formula & space group & system & functional & result \\
\hline
SbVS4 & P2/m & atomically thin sheet, 3L & r2SCAN+D3(BJ) & mean nearest-neighbour distance 2.390 Å; z_max − z_min of the atomic positions 14.47 Å; mean interlayer spacing ⟨d⟩ 5.798 Å \\
Co2CuSi2 & P4/mbm & Au substituting for Co, 1 in 12 & r2SCAN+rVV10 & DOS near EF (about ±0.4 eV) 0.315 states/eV per atom \\
Ir3Ga2Al & P4/mmm & - & hybrid DFT (HSE06) & DOS near EF (about ±0.2 eV) 0.199 states/eV per atom \\
Nb4InC2Se & P-6m2 & substitutional N impurity at the C site, 12.5% N-doped & DFT (r2SCAN) & DOS near EF (about ±0.4 eV) 0.441 states/eV per atom \\